First-principles data

According to r²SCAN, B2 Br1 Co2 Pr2 [I4/mmm, tetragonal] has a formation energy of -0.74 eV/atom.

According to r²SCAN, ScCuGe [P-62m] has a formation energy of -0.71 eV/atom.

According to r²SCAN, thallium hexafluoroarsenate [R-3, rhombohedral] has a formation energy of -2.34 eV/atom.

According to r²SCAN, Ca2 Cl1 Cu1 O2 [R-3m, rhombohedral] has a formation energy of -2.44 eV/atom.

According to r²SCAN, Al4 Li1 N1 O6 Sr1 [P31c, trigonal] has a formation energy of -2.89 eV/atom.

According to r2SCAN+rVV10, Cu2 Te4 Yb3 [F-43m, cubic] has a formation energy of -1.23 eV/atom.

At the r²SCAN level, F5 K1 Rb4 [I4/m, tetragonal] shows a formation energy of -2.88 eV/atom.

According to r²SCAN, Ba2 Pd6 Sb1 [C2/m, monoclinic] has a formation energy of -0.56 eV/atom.

At the r2SCAN+rVV10 level, Ba3 Cl2 Mg1 S3 [P63/mcm, hexagonal] shows a formation energy of -2.45 eV/atom.

According to r2SCAN+rVV10, B4 Cl2 O5 [C2, monoclinic] has a formation energy of -2.19 eV/atom.

At the r2SCAN+rVV10 level, Br1 Cd1 [P-3m1, trigonal] shows a formation energy of -0.71 eV/atom.

At the PBE level, C1 N2 Nb2 Sr1 [P-3m1, trigonal] shows a formation energy of -0.83 eV/atom.